r2SCAN+D3(BJ) predicts that cubic Br3Ca3Sb (Pm-3m, cubic) has a mh* (harmonic average over directions) of 0.362 m0. HSE gives rhombohedral BiF6Sc (R-3, rhombohedral) (remark: doubtful) a mh* (harmonic average over directions) of 0.825 m0. GGA-PBEsol gives trigonal AlN2Y (P3m1, trigonal) a mh* (harmonic average over directions) of 1.895 m0, a Voigt–Reuss–Hill shear modulus of 42.50 GPa, an E_Hill of 115.7 GPa, an elastic tensor component C11 of 199.9 GPa and an elastic tensor component C12 of 92.67 GPa. mTASK gives trigonal BaMgO8Si2Zn2 (P-3, trigonal) (remark: doubtful) a mh* (harmonic average over directions) of 4.390 m0. r²SCAN predicts that tetragonal AlAsB2P2 (I-4m2, tetragonal) has a mh* (harmonic average over directions) of 0.288 m0. r²SCAN predicts that orthorhombic O4SbTa (Pnc2, orthorhombic) (remark: doubtful) has a mh* (harmonic average over directions) of 7.136 m0. HISS predicts that orthorhombic CuGaSTe (I2_12_12_1, orthorhombic) has a mh* (harmonic average over directions) of 0.300 m0, a Voigt–Reuss–Hill shear modulus of 32.45 GPa, an E_Hill of 83.44 GPa, an isotropic Poisson ratio (VRH) of 0.286, a polycrystalline longitudinal sound velocity of 4.500 km/s and an aggregate shear-wave velocity VS of 2.465 km/s. rev-vdW-DF2 gives rhombohedral CdPb4Se2Te3 (R3m, rhombohedral) a mh* (harmonic average over directions) of 0.245 m0. r²SCAN predicts that kiddcreekite (Cu6S8SnW) has a mh* (harmonic average over directions) of 0.498 m0 and a maximum zone-centre vibrational frequency of the computational cell of 438.9 cm⁻¹. TASK gives orthorhombic B3Ga2P5 (Imm2, orthorhombic) a mh* (harmonic average over directions) of 0.337 m0. HISS predicts that tetragonal HgLi2Se4Si (I-42m, tetragonal) has a mh* (harmonic average over directions) of 1.436 m0, a Voigt–Reuss–Hill shear modulus of 18.00 GPa, an E_Hill of 47.03 GPa, an elastic tensor component C11 of 62.68 GPa, an elastic tensor component C12 of 40.37 GPa and an elastic tensor component C13 of 29.17 GPa. r²SCAN predicts that trigonal ClF2Na3 (P-3m1, trigonal) (remark: doubtful) has a mh* (harmonic average over directions) of 1.182 m0. GGA-PBEsol gives ZnB2O4 (Cccm) (remark: doubtful) a mh* (harmonic average over directions) of 4.881 m0. AM05 gives ZrSi2C3 (Imm2) (remark: doubtful: the gap is so narrow that the bands may be inverted) a mh* (harmonic average over directions) of 0.790 m0. GGA-PBEsol gives orthorhombic CdHgSe4Zn2 (Pmm2, orthorhombic) (remark: doubtful: the gap is so narrow that the bands may be inverted) a mh* (harmonic average over directions) of 0.085 m0. LMBJ gives tetragonal zinc orthosilicate (Zn2SiO4) (I-42m, tetragonal) a mh* (harmonic average over directions) of 2.232 m0. r²SCAN gives trigonal Cd3HgMg2S6 (P3m1, trigonal) a mh* (harmonic average over directions) of 0.445 m0. r²SCAN gives tetragonal AlIn4Sb5 (I-4, tetragonal) a mh* (harmonic average over directions) of 0.068 m0. r2SCAN+D3(BJ)-ATM gives Cs4Cu3AgPo4 (I-42m) (remark: doubtful) a mh* (harmonic average over directions) of 0.472 m0. TM predicts that tetragonal AlNaO4Sn (I-4, tetragonal) (remark: doubtful) has a mh* (harmonic average over directions) of 4.565 m0. PBEsol+D3(BJ) gives orthorhombic CdSb2 (Pna2_1, orthorhombic) a mh* (harmonic average over directions) of 0.322 m0. r²SCAN gives cubic CoGeMnTi (F-43m, cubic) a mh* (harmonic average over directions) of 0.414 m0. r²SCAN gives CaZn2As2 (P-3m1) (-3% biaxial strain in the (0001) plane) a mh* (harmonic average over directions) of 0.189 m0. GGA-PBEsol predicts that rhombohedral Al7As2P5 (R3m, rhombohedral) has a mh* (harmonic average over directions) of 0.394 m0, a Voigt–Reuss–Hill shear modulus of 43.83 GPa, an E_Hill of 111.7 GPa, an elastic tensor component C11 of 149.5 GPa and an elastic tensor component C12 of 53.53 GPa. LDA gives monoclinic Cd4MgS3Te2 (Cm, monoclinic) a mh* (harmonic average over directions) of 0.237 m0. r²SCAN predicts that tetragonal BiF4Fr2H2Rb (I4/mmm, tetragonal) has a mh* (harmonic average over directions) of 0.836 m0 and a maximum zone-centre vibrational frequency of the computational cell of 1272 cm⁻¹. r2SCAN+rVV10 gives rhombohedral CdSTe3Zn3 (R3m, rhombohedral) a mh* (harmonic average over directions) of 0.257 m0. GGA-PBEsol gives monoclinic Ca2Cu4SeTe3 (Cm, monoclinic) a mh* (harmonic average over directions) of 0.206 m0. MGGAC predicts that tetragonal BaMoO8SrW (I-4, tetragonal) has a mh* (harmonic average over directions) of 2.902 m0. MS-PBEl predicts that rhombohedral BaBr6KRbSr (R3, rhombohedral) (remark: doubtful) has a mh* (harmonic average over directions) of 8.031 m0. MS2 gives tetragonal AcAgOTe (P4/nmm, tetragonal) a mh* (harmonic average over directions) of 0.352 m0. TASK predicts that LiAgPb2I6 (R3) (remark: doubtful) has a mh* (harmonic average over directions) of 2.079 m0.